{"formula": "TaTi₆Nb₅Al₁₂", "sg": "I4mm", "xc": "BEEF-vdW", "remark": "doubtful: it includes the strain energy of another functional's geometry", "formation energy from the elements [eV atom⁻¹]": -0.4}
{"formula": "NiGeO₃", "sg": "R3̄", "xc": "r²SCAN+rVV10", "remark": "doubtful: it includes the strain energy of another functional's geometry", "formation energy from the elements [eV atom⁻¹]": -1.6}
{"formula": "AsSb2P3", "sg": "Cm", "xc": "r²SCAN+D4", "remark": "doubtful: it includes the strain energy of another functional's geometry", "formation energy from the elements [eV atom⁻¹]": 0.1}
{"formula": "Ta₂NbWRu₂", "sg": "Cmmm", "xc": "r²SCAN-L", "remark": "doubtful: it includes the strain energy of another functional's geometry", "formation energy from the elements [eV atom⁻¹]": -0.3}
{"formula": "Ag₈Au₂Sn₂BiSb₃", "sg": "Fmm2", "xc": "DFT (PBEsol)", "formation energy from the elements [eV atom⁻¹]": 0.0}
{"formula": "RuCo₂Ni₂RhAl₆", "sg": "Pmm2", "xc": "SCAN", "remark": "doubtful: it includes the strain energy of another functional's geometry", "formation energy from the elements [eV atom⁻¹]": -0.9}
{"formula": "MgYAlGe₂", "sg": "P3m1", "xc": "r²SCAN+SOC", "remark": "doubtful: it includes the strain energy of another functional's geometry", "formation energy from the elements [eV atom⁻¹]": -0.6}
{"formula": "MnSn₂O₂Cl₂", "sg": "C2/m", "case": "two-dimensional (2D) nanosheet, 1L", "xc": "r²SCAN+rVV10", "remark": "not the ground state", "formation energy from the elements [eV atom⁻¹]": -1.5}
{"formula": "ordered Cd₀.₄Hg₀.₄Zn₀.₂S", "sg": "I4̄m2", "xc": "DFT-LDA", "formation energy from the elements [eV atom⁻¹]": -0.6}
{"formula": "LaSn₂O₆", "sg": "I4̄2m", "xc": "SCAN", "remark": "doubtful: it includes the strain energy of another functional's geometry", "formation energy from the elements [eV atom⁻¹]": -2.1}
{"formula": "Ag4CuIn", "sg": "P3m1", "xc": "HSE06 hybrid DFT", "remark": "doubtful: it includes the strain energy of another functional's geometry", "formation energy from the elements [eV atom⁻¹]": 0.1}
{"formula": "Y₂OBr₂", "sg": "C2/m", "xc": "r²SCAN+D3(BJ)", "formation energy from the elements [eV atom⁻¹]": -2.6}
{"formula": "La₂Pd₂Au₃", "sg": "C2/m", "xc": "DFT (PBEsol)", "formation energy from the elements [eV atom⁻¹]": -0.8}
{"formula": "ordered MoSe₁.₅Te₀.₅", "sg": "Pm", "xc": "rVV10", "formation energy from the elements [eV atom⁻¹]": -0.4}
{"formula": "K₂TlCl₃", "sg": "Immm", "xc": "PET-OMAD-S (machine-learned potential)", "formation energy from the elements [eV atom⁻¹]": -1.6}
{"formula": "Hf₃TaMn₄", "sg": "P4/mmm", "xc": "r2SCAN meta-GGA", "remark": "doubtful", "formation energy from the elements [eV atom⁻¹]": 0.0}
{"formula": "ordered Ta₀.₅Nb₀.₅SnS₂Se₂", "sg": "P1̄", "xc": "r²SCAN+D3(BJ)", "formation energy from the elements [eV atom⁻¹]": -0.8}
{"formula": "Sr2CoCuP2", "sg": "P-6m2", "xc": "r2SCAN meta-GGA", "formation energy from the elements [eV atom⁻¹]": -0.8}
{"formula": "AuAlTe₂", "sg": "I4̄2d", "xc": "SCAN", "remark": "doubtful: it includes the strain energy of another functional's geometry", "formation energy from the elements [eV atom⁻¹]": -0.4}
{"formula": "Ag₂MnSnBr₆", "sg": "R3̄", "xc": "PET-OMat-S (machine-learned potential)", "formation energy from the elements [eV atom⁻¹]": -0.7}
{"formula": "BaEuCu₂Ga₄", "sg": "Amm2", "xc": "MACE-MPA-0 (machine-learned potential)", "formation energy from the elements [eV atom⁻¹]": -0.4}
{"formula": "Li₂CdSiTeSe₃", "sg": "Cm", "xc": "r2SCAN meta-GGA", "formation energy from the elements [eV atom⁻¹]": -0.9}
{"formula": "ordered Mg₀.₂₅Hg₀.₂₅Zn₀.₅Te₀.₂₅Se₀.₇₅", "sg": "Cm", "xc": "PET-OMat-S+D3(BJ) (machine-learned potential)", "formation energy from the elements [eV atom⁻¹]": -0.6}
{"formula": "ordered Al₀.₅Ga₀.₅P₀.₂₅Sb₀.₇₅", "sg": "Amm2", "xc": "DFT-LDA", "remark": "doubtful: it includes the strain energy of another functional's geometry", "formation energy from the elements [eV atom⁻¹]": -0.2}